Computed values

r²SCAN predicts that the (11-21) surface plane of MgSi10C10 (#156) (remark: may be polar) has a surface formation energy of 2.88 J/m².
r²SCAN gives the (001) surface of Hf2Mo2C3 (C2/m) a surface formation energy of 2.38 J/m².